Computed values

| compound | symmetry | system | theory | result |
|---|---|---|---|---|
| Nowotny–Juza lithium zinc phosphide | - | under uniaxial strain of +2.25% in the [110] direction | PBEsol | harmonic mean of the directional hole effective masses 0.221 m_e; E_strain 2.977 meV/atom; uniaxial tensile stress (negative in compression) 2.845 GPa |
| In5P4As | I-4m2 | (001) in-plane biaxial strain of -1.5% | r2SCAN | harmonic mean of the directional hole effective masses 0.145 m_e; E_strain 3.589 meV/atom; average of the two in-plane principal stresses (tension taken as positive) -1.419 GPa |